{"compound": "H/Mo(110) with 1.2 H atoms nm⁻² adsorbed on the originally clean surface", "system": "simulation cell with a 0.84 nm² cross-section parallel to the surface", "method": "rev-vdW-DF2//r2SCAN+rVV10", "remark": "r2SCAN+rVV10 missed its lab check on level shifts", "φ [eV]": 4.79, "work function change relative to the unmodified surface [eV]": 0.01}
{"compound": "F/Cu(110) with 11.2 F atoms nm⁻² adsorbed on the originally clean surface", "system": "simulation cell with a 0.72 nm² cross-section parallel to the surface", "method": "rev-vdW-DF2//r2SCAN+rVV10", "remark": "a rebuilt layer, which a real surface needn't reach; r2SCAN+rVV10 missed its lab check on level shifts", "φ [eV]": 6.06, "work function change relative to the unmodified surface [eV]": 1.33}
{"compound": "O/Ru(0001) with 1.3 O atoms nm⁻² adsorbed on the originally clean surface", "system": "simulation cell with a 0.76 nm² cross-section parallel to the surface", "method": "RPBE//r2SCAN+rVV10", "remark": "r2SCAN+rVV10 missed its lab check on level shifts", "φ [eV]": 4.87, "work function change relative to the unmodified surface [eV]": 0.07}
{"compound": "B adatom overlayer on Ir(211)", "system": "1.09 nm² of surface per periodic cell", "method": "rev-vdW-DF2", "remark": "the surface itself rearranges", "work function for an areal density of 11.0 adsorbates per nm² [eV]": 5.56, "mean Bader charge per adsorbate at 11.0 per nm² [e]": 0.21, "work function for an areal density of 20.1 adsorbates per nm² [eV]": 5.34, "mean Bader charge per adsorbate at 20.1 per nm² [e]": 0.16}
{"compound": "Al (aluminum)", "space_group": "Fm-3m", "system": "isolated [111] wire in vacuum, 2.1 nm in diameter,, 151 atoms per unit cell", "method": "r2SCAN", "remark": "this method missed its lab check on elements' work functions", "WF [eV]": 4.15}
{"compound": "I/CoSi₂(111) adlayer system with atomic I on the Si termination", "system": "1.12 nm² of surface per periodic cell", "method": "rev-vdW-DF2", "work function for an areal density of 3.6 adsorbates per nm² [eV]": 4.63, "mean Bader charge per adsorbate at 3.6 per nm² [e]": -0.27, "work function for an areal density of 4.5 adsorbates per nm² [eV]": 4.51, "mean Bader charge per adsorbate at 4.5 per nm² [e]": -0.27, "work function for an areal density of 5.4 adsorbates per nm² [eV]": 4.39, "mean Bader charge per adsorbate at 5.4 per nm² [e]": -0.27}
{"compound": "SiCl-covered Si-terminated NbSi₂(10-12)", "system": "1.53 nm² of surface per periodic cell", "method": "rev-vdW-DF2", "work function for an areal density of 0.7 adsorbates per nm² [eV]": 5.07, "mean Bader charge per adsorbate at 0.7 per nm² [e]": -0.30, "work function for an areal density of 2.6 adsorbates per nm² [eV]": 5.20, "mean Bader charge per adsorbate at 2.6 per nm² [e]": -0.25, "work function for an areal density of 3.9 adsorbates per nm² [eV]": 5.31, "mean Bader charge per adsorbate at 3.9 per nm² [e]": -0.25}
{"compound": "TiN(100) slab, initially bare, with F surface coverage of 8.4 atoms per square nanometre", "system": "simulation cell with a 0.71 nm² cross-section parallel to the surface", "method": "RPBE//r2SCAN+rVV10", "φ [eV]": 6.32, "work function change relative to the unmodified surface [eV]": 3.69}
{"compound": "layer of adsorbed CH₃CH(CH₃)O on Si-terminated C49 TiSi₂(021) (lattice parameters a < c < b)", "system": "1.36 nm² of surface per periodic cell", "method": "rev-vdW-DF2", "remark": "a forced packing, past saturation; may be far too high, as forms that rebuild the surface were set aside", "work function for an areal density of 7.4 adsorbates per nm² [eV]": 3.26, "mean Bader charge per adsorbate at 7.4 per nm² [e]": -0.84}
{"compound": "AlPt", "space_group": "P2₁3", "system": "isolated [100] wire in vacuum, 1.58 nm in diameter,, 66-atom Al₃₃Pt₃₃ repeat unit", "method": "PBEsol on rescaled r2SCAN geometries", "remark": "this method missed its lab check on elements' work functions", "WF [eV]": 4.62}
{"compound": "CoSi (cobalt monosilicide)", "space_group": "P2₁3", "system": "isolated 0.66 nm thick (100) slab, 12 atomic layers thick, Co/Si termination on both sides, each cut 0.87 Å above the adjacent Co/Si layer, ordered H adsorption on the top side at a coverage of 5.2 atoms/nm²", "method": "PBEsol on rescaled r2SCAN geometries", "remark": "this method missed its lab check on elements' work functions", "average work function of the top and bottom surfaces [eV]": 4.69}
{"compound": "AlIr", "space_group": "Pm-3m", "system": "isolated 1.06 nm thick (110) slab, thickness: 5 atomic layers, adsorbate: O (ordered, top side only), coverage: 7.9 atoms/nm²", "method": "RPBE on rescaled r2SCAN geometries", "remark": "this method missed its lab check on elements' work functions", "average work function of the top and bottom surfaces [eV]": 5.28}